Computed values

Crystal & Space group & Functional & Absorption cross section per unit volume of a small sphere in water from 400 to 700 nm [μm²/μm³] & Absorption cross section per unit volume of a small sphere in water from 700 to 1350 nm [μm²/μm³] \\
\hline
Rh2ZrIn & I4/mmm & r²SCAN & 12 & 5.3 \\
MgIn4 & P4/mmm & r²SCAN & 3.5 & 0.78 \\
Sc6Mg7 & R-3m & r²SCAN & 28 & 7.5 \\
LuZrGe4 & Amm2 & r²SCAN & 13 & 4.0 \\
C18H16BrS8 & P-1 & r2SCAN+rVV10 & 5.5 & 0.20 \\
Sr2Ir5Si4 & Fmmm & r²SCAN & 20 & 5.0 \\
Ti2Sb & Pnma & r²SCAN & 17 & 5.3 \\
Ti2Co4Ga3 & P-3m1 & r²SCAN & 8.2 & 3.6 \\
AcZnAl3 & I4mm & r²SCAN & 9.4 & 4.2 \\
BaMg2In4Ga & R-3m & r²SCAN & 9.9 & 2.3 \\
MgTaB4 & P6/mmm & r²SCAN & 16 & 8.1 \\
ScRuGa2 & Fm-3m & r²SCAN & 16 & 8.4 \\
Mg2Ag3Ga4 & C2/m & r²SCAN & 8.7 & 2.3 \\
CaLa3S4 & Pm-3m & r2SCAN+rVV10 & 30 & 27 \\
Y6AlSe3S2 & C2/m & r²SCAN & 31 & 11 \\
Zr6IrIn & R-3 & r²SCAN & 15 & 4.2 \\
VAl & Cmmm & r²SCAN & 11 & 3.8 \\
Ag2AuZn6 & C2/m & r²SCAN & 15 & 1.8 \\
AuMo6Se6 & C2/m & r2SCAN+rVV10 & 6.1 & 1.7 \\
Mg3Ag3Al2 & Immm & r²SCAN & 8.5 & 2.2 \\
Sc2Mn3Ru & P63/mmc & r²SCAN & 14 & 4.0 \\
La2CoNiC & P4/mmm & r²SCAN & 19 & 5.0 \\
Ba2Pd6ZnIn & R-3 & r²SCAN & 20 & 6.4 \\
V2MoRu & Fm-3m & r²SCAN & 7.4 & 3.1 \\
Au3Zn2Ga2 & C2/m & r²SCAN & 13 & 2.8 \\
Ti6AlSb2 & P-62m & r²SCAN & 15 & 4.5 \\
Ta12P7 & P-6 & r²SCAN & 11 & 3.2 \\
KNa2 & P6_3/mmc & r²SCAN & 147 & 3.5 \\
PdCuAuGa & Pmmm & r²SCAN & 21 & 5.6 \\
La4GeSe2S & Imma & r2SCAN+rVV10 & 18 & 17 \\
ScZrPd4Ga2 & P-6m2 & r²SCAN & 15 & 7.8 \\
Au14ZnGa & Cmmm & r²SCAN & 28 & 1.5 \\